First-principles data

harmonic transition-state theory on rev-vdW-DF2 predicts that bond scission in adsorbed SiFN(CH3)2 yielding SiN(CH3)2* + F* on the Ni/Si termination of NiSi(010) (Miller indices for b < a < c) (remark: this method missed its lab check on barriers) has a log₁₀ of the forward rate constant k_f (s⁻¹) at 200 °C of 4.0, a log₁₀ of the forward rate constant k_f (s⁻¹) at 300 °C of 5.8, a log₁₀ of the forward rate constant k_f (s⁻¹) at 400 °C of 7.1 and a log10 of the reverse rate constant in s⁻¹ at 300 °C, per site at unit coverages of 6.4.
rev-vdW-DF2 predicts that the reaction Ir(CH2CHCH2)(CO)3* → Ir(CO)3* + CH2CHCH2* on Ir(211) precovered with 7.7 O per nm² (1.82 nm² cell) (remark: this method missed its lab check on clean surfaces' barriers; the barrier may be too high, as the path starts above the reactants' lowest state; a lower path may have been missed) has an apparent activation energy relative to the gas-phase reactant of -1.31 eV.
ωB97X-D3(BJ) predicts that the transition state of the gas-phase protolysis Sc(Me-amd)3 + CH3OH → Sc(Me-amd)2(CH3O) + HMe-amd (singlet path; HMe-amd: N,N'-dimethylacetamidine, Me-amd: N,N'-dimethylacetamidinate) has a magnitude of the imaginary vibrational frequency of 15 1/cm and a net charge of the first reactant fragment from Hirshfeld population analysis of -0.02 e.
RPBE//rev-vdW-DF2 gives the reaction Rh(EtCp)(cod)* → Rh(cyclo[C(CHCH3)CHCHCHCH])(cod)* + H* on Rh(211) precovered with 7.9 O per nm² (1.78 nm² cell, cod: 1,5-cyclooctadiene) (remark: the barrier may be too high, as the path starts above the reactants' lowest state; the surface itself rearranges; the layer rearranges into a higher form than its reference, and a lower one may exist; the reactant is unbound in this method, so this means little) an E_a from the adsorbed reactant of 1.62 eV.
HSE06 gives Ga-site Ca next to a missing O atom in monoclinic gallia (charge +2, spin 1/2, on the Ga site with 4 O at a mean 1.84 Å and the O site with 3 Ga at a mean 1.91 Å, about C1 symmetry, nucleus: Ga with 6 O at 1.92 to 2.08 Å, 2.06 Å from the atom with the most spin) (remark: the sign means little, as η is near 1) a C_Q(⁶⁹Ga) of -13.0 MHz and an asymmetry parameter of the electric-field-gradient (EFG) tensor of 0.90.
r²SCAN molecular dynamics gives one impact of a neutral 25 eV Ne atom on bromine-terminated silicon (100) in the 2×1 reconstruction (one Br at each end of every dimer) (0° incidence, line of flight 0.93 Å from Br located 2.1 Å above the top and 0.70 Å from Si located at the top, surface temperature 0 K, depths relative to the host's highest atom, below positive) (remark: one trajectory, not a mean) a kinetic energy carried by the projectile 0.8 fs into the trajectory of 24.99 eV, a kinetic energy carried by the projectile 5 fs into the trajectory of 24.91 eV, a kinetic energy carried by the projectile 9.3 fs into the trajectory of 23.95 eV, a kinetic energy carried by the projectile 13.7 fs into the trajectory of 18.05 eV, a kinetic energy carried by the projectile 16.9 fs into the trajectory of 11.21 eV and a kinetic energy carried by the projectile 19.5 fs into the trajectory of 10.41 eV.
rev-vdW-DF2 predicts that the band of the bend of OH bonded to Si (mixed with the Si-O stretch of OH bonded to Si; one mode per cell) at the reacting site before the step La-O-H* + Hf(NMe2)4 → La-O-Hf(NMe2)3* + HNMe2 (earlier: LaCp3 binds at O-H and loses Cp as CpH, then H2O replaces the grafted group's Cp with OH, releasing CpH (twice)) on SiO2(101) (α-cristobalite, 4.9 single silanols/nm²) (in-plane cell area of 1.6 nm²) (remark: such values missed their lab check in r2SCAN+rVV10; other bonds also changed, which the equation doesn't show) has a ν̃_harm of 856 1/cm.
r²SCAN molecular dynamics gives one impact of a neutral 25 eV Cl atom on fluorinated (-111) facet of m-HfO2 carrying 18.3 F per nm² (θ = 0°, impact point 0.1 Å from the uppermost Hf atom, impact parameter 0.54 Å to an F at +1.8 Å and 0.10 Å to an Hf at 0 Å relative to the top, T_s = 0 K, depth positive below the highest host atom, negative above) (remark: one trajectory, not a mean) an increase in potential energy at t = 35 fs of 7.82 eV, an increase in potential energy at t = 48.3 fs of 6.90 eV, an increase in potential energy at t = 79.5 fs of 11.26 eV, an increase in potential energy at t = 123.1 fs of 11.54 eV, an increase in potential energy at t = 149 fs of 11.68 eV and an increase in potential energy at t = 221 fs of 10.44 eV.
HSE06 gives O-site C next to Zr-site Ti in m-zirconium oxide (charge +1, spin 1/2, on the O site with 3 Zr at a mean 2.09 Å, about C1 symmetry, nucleus: O with 3 Zr at 2.04 to 2.15 Å, 2.85 Å from the atom with the most spin) (remark: this charge is never the stable one) a p-orbital spin population in the atom's PAW sphere of 0.020 electrons.
r²SCAN+rVV10 gives one Cl atom on unsupported pristine single-layer graphene (at the saddle point for passage through the sheet) (remark: bonds of the sheet break open) a highest harmonic wavenumber of the guest with the sheet frozen of 557 1/cm and a 2nd largest harmonic wavenumber from the guest-only partial Hessian (sheet frozen) of 283 1/cm.
ωB97M-V//ωB97X-D3(BJ) predicts that gaseous TeCl(NEt2) (name: chloro(diethylamido)tellurium) (remark: not checked against measurements; the ion is at best metastable) has an IE_ad of 7.67 eV.
LAK on r²SCAN geometries gives an O atom (bonded to 1 Ga and 2 Zn; to 1 Ga and 3 Zn without the defect; 3.79 Å from the defect) at interstitial H (charge -1; as a hydroxyl; nearest metals Ga at 2.5 Å, Zn at 2.6 Å, Zn at 2.6 Å, Zn at 2.9 Å and Ga at 2.9 Å) in amorphous In-Ga-Zn oxide (In:Ga:Zn = 1:1:4) (remark: such values missed their lab check; a learned potential made the glass; it may ionize in a larger cell; metals trap two of the electrons, and in HSE06 such forms are almost never as stable as charge +1) a NQCC C_Q for ¹⁷O of -3.46 MHz.